Simulation summary

| crystal | symmetry | system | method | result |
|---|---|---|---|---|
| Pt7 V1(100) surface | I4/mmm | 5.8 Å film | r²SCAN | net magnetic moment μ 0.1 μB per atom |
| Si2 Zr1 | P21/m | - | GGA-PBEsol | bulk modulus B 135 GPa |
| MgIn2SnAs4 | I-42m | Ag substituting for Mg, 1 in 5 | PET-OMat-S (machine-learned potential) | energy of substitution 1.6 eV |
| Sc3SbSe2 | C2/c | - | GGA-PBEsol | Debye characteristic temperature from elastic data 345.4 K |